Computed values

We ran TASK on H_i point defect near the interface of a-HfO2 on a-InGaZn4O7 (amorphous InGaZn4O7 layer, 1.1 Å away from interface 1, bonded to 1 oxygen when the charge is +1, and to 1 hafnium and 1 zinc when it is -1) (remark: one site in one model; shallow levels aren't counted) and found that its q for E_VBM ≤ EF ≤ E_CBM in a-InGaZn4O7 is 1 e.